## MnVO4 (space group Imma)
PBE+U results
net magnetic moment: 0.00 μB/atom

## Sc3Fe2Ge3 (space group Cmcm)
GGA-PBE results
net magnetic moment: 0.00 μB/atom

## Hf5Co4Ni (space group P4/mmm), (001) plane strained biaxially by +2%
GGA-PBE results
net magnetic moment: 0.35 μB/atom

## Cs2IrCl3I3 (space group R3m)
GGA-PBEsol results
remark: doubtful: the smearing may have much effect on the result
net magnetic moment: 0.12 μB/atom

## MnFe2PtNi8 (space group Pmmm)
DFT-LDA results
net magnetic moment: 1.13 μB/atom

## Ag2Cu2TeO6 (space group C2/m)
PBEsol+U results
net magnetic moment: 0.00 μB/atom

## NaCrO2 (space group C2/m), (001) plane strained biaxially by +1.5%
GGA-PBEsol results
net magnetic moment: 0.00 μB/atom

## Fe2AsI, atomically thin sheet, uniaxial strain of -0.5% in the sheet plane, transverse to the shortest primitive vector
GGA-PBE results
net magnetic moment: 1.32 μB/atom

## EuIn2Al2 (space group Imm2)
GGA-PBE results
net magnetic moment: 1.40 μB/atom

## KNi2O3 (space group C2/m)
r2SCAN meta-GGA results
net magnetic moment: 0.00 μB/atom

## Co3ZnF8 (space group P2/m), +3% uniaxial strain along [010]
GGA-PBE results
net magnetic moment: 0.75 μB/atom

## Ti2MnFe (space group P4/mmm), (001) plane strained biaxially by +0.75%
LDA (VWN) results
net magnetic moment: 0.08 μB/atom